Computed values

uranium tetraboride (P4/mbm), (211)-oriented surface
functional: r2SCAN+rVV10
surface energy: 2.5 J/m²

Sc4Ir3Zn (I4/mmm), (114)-oriented surface
functional: DFT (r2SCAN)
surface energy: 1.7 J/m²

Mn2Fe3Al4 (P-3m1), (0001)-oriented surface
functional: DFT (r2SCAN)
surface energy: 1.9 J/m²

TiSn4O10 (P-1)
functional: hybrid DFT (HSE06)
theoretical least direct gap: 3.70 eV

ordered Mg0.5Zn0.5O (P3m1), V_O^{0} defect
functional: hybrid DFT (HSE06)
change of the net moment by a vacancy: 0.00 μB

SrPdGa3 (Cmcm)
functional: r2SCAN+rVV10
bulk modulus: 78 GPa

Ba2Ru7O18 (P-1), Mg_i defect
functional: r2SCAN+U
binding energy of one added Mg atom: 3.77 eV
voltage for one added Mg atom: 1.88 V
volume that one added Mg atom takes up: 9.4 Å³
change of the cell's net moment with one Mg atom added: 2 μB

MgZr2Ga2 (P4/mbm), (001)-oriented surface
functional: the study of adsorption in HSE06+D4 (starting from r2SCAN's structures)
adsorption energy of N by HSE06+D4: -3.88 eV